{"compound": "GaLiTe2", "space_group": "R-3m, No. 166", "method": "HSE", "C44 [GPa]": 14.08}
{"compound": "MnIrCoGe", "space_group": "F-43m", "method": "HSE", "C44 [GPa]": 106.6, "max. atomic spin moment m_s [μ_B]": 3.872, "Voigt-Reuss-Hill Poisson ratio ν_VRH": 0.317, "speed of sound (longitudinal, polycrystalline) [km/s]": 4.875, "aggregate shear-wave velocity V_S [km/s]": 2.524, "Debye temperature from elastic wave velocities [K]": 355.3}